First-principles data

Formula  Symmetry  System  Functional  Remark  Formation energy E_f [eV]
FeNi2  P-62m  neutral Fe vacancy (site 2 of 2), 27-atom cell, Fe-rich  r2SCAN+rVV10  -  1.1
MnNi6Zn  P-6m2, #187  neutral Zn antisite on the Ni site (site 1 of 2), 24-atom cell, from the pure elements  HSE06  doubtful: it includes the strain energy of another functional's geometry  0.1
CePdSb2  P4/nmm, #129  neutral vacant Pd site, 32-atom cell, from the pure elements  LDA  doubtful: it includes the strain energy of another functional's geometry  1.1
AsAu2Ca2Sb  P3m1, #156  neutral vacant Ca site (site 1 of 2), 24-atom cell, from the pure elements  HSE06  doubtful: it includes the strain energy of another functional's geometry  3.0